Compound, System, Method, Remark, Transition level above valence band of amorphous In2O3 (+3/+2) [eV]
"near-interfacial V_O defect with one N atom added, a-HfO₂ on a-In₂O₃", "in the amorphous In₂O₃, 1.3 Å away from interface 1", HSE06, one site in one model; one charge is only metastable; includes a wider rearrangement of the stack; an unsure charge correction; this method missed its lab check, 3.15